Calculated properties

GGA-PBEsol gives Co in Fm-3m (in tension along [100], other stresses relaxed) (remark: past the first instability in PBEsol) a volumetric strain at a tensile strain of 15% of 6.4 %, a volumetric strain at a tensile strain of 17.5% of 7.9 %, a volumetric strain at a tensile strain of 20% of 9.5 %, a volumetric strain at a tensile strain of 22.5% of 10.9 %, a volumetric strain at a tensile strain of 25% of 12.3 % and a volumetric strain at a tensile strain of 27.5% of 13.8 %. GGA-PBEsol gives Fe in Im-3m (in shear on (123) along [11-1], other stresses relaxed) a relative volume change at 19.5% shear strain of 2.1 %, a relative volume change at 21% shear strain of 2.3 %, a relative volume change at 21.9% shear strain of 2.4 %, a relative volume change at 22.8% shear strain of 2.5 % and a relative volume change at 24.5% shear strain of 2.6 %. r²SCAN gives NiSi2 in Fm-3m (fluorite-type structure, in shear on (001) along [110], other stresses relaxed) (remark: past the first instability in r2SCAN) a relative volume change at 31.5% shear strain of 4.7 %, a relative volume change at 35% shear strain of 5.7 %, a relative volume change at 38.5% shear strain of 6.8 % and a relative volume change at 39.4% shear strain of 6.9 %. r²SCAN predicts that AlAs in F-43m (under a constant hydrostatic tension of 2 GPa, in tension along [111], other stresses relaxed, stress and strain counted from the hydrostatic state) has a volumetric strain at a tensile strain of 15% of 11.9 % and a volumetric strain at a tensile strain of 17.5% of 14.4 %. r²SCAN predicts that RuO2 in P42/mnm (rutile-type structure, in tension along [001], other stresses relaxed) (remark: past the first instability in r2SCAN) has a volumetric strain at a tensile strain of 15% of 7.0 %, a volumetric strain at a tensile strain of 17.5% of 8.8 %, a volumetric strain at a tensile strain of 20% of 10.5 %, a volumetric strain at a tensile strain of 21.2% of 11.3 %, a volumetric strain at a tensile strain of 22.5% of 12.3 % and a volumetric strain at a tensile strain of 23.8% of 13.0 %. r²SCAN gives ZrN in Fm-3m (under a constant hydrostatic pressure of 8 GPa, in shear on (110) along [1-10], other stresses relaxed, stress and strain counted from the hydrostatic state) (remark: past the first instability in r2SCAN) a relative volume change at 14% shear strain of 2.9 %, a relative volume change at 17.5% shear strain of 4.4 %, a relative volume change at 21% shear strain of 6.0 % and a relative volume change at 24.5% shear strain of 7.8 %. r²SCAN gives an ordered alloy with scandium at a site fraction x = 1/16 on the molybdenum sublattice of Mo in Im-3m (neutral Mo15Sc cell of symmetry Pm-3m, in tension along [100], other stresses relaxed) a volumetric strain at a tensile strain of 1% of 0.5 %, a volumetric strain at a tensile strain of 2.5% of 1.2 %, a volumetric strain at a tensile strain of 5% of 2.5 %, a volumetric strain at a tensile strain of 7.5% of 3.6 %, a volumetric strain at a tensile strain of 10% of 4.6 % and a volumetric strain at a tensile strain of 12.5% of 5.5 %. r²SCAN gives NbAl3 in I4/mmm (D022 structure, in biaxial tension in (110), equal strains in the plane, free along its normal) (remark: past the first instability in r2SCAN) a relative volume change at 14% biaxial strain of 26.8 %, a relative volume change at 16% biaxial strain of 30.9 %, a relative volume change at 18% biaxial strain of 35.2 %, a relative volume change at 20% biaxial strain of 39.4 %, a relative volume change at 22% biaxial strain of 43.8 % and a relative volume change at 24% biaxial strain of 48.2 %.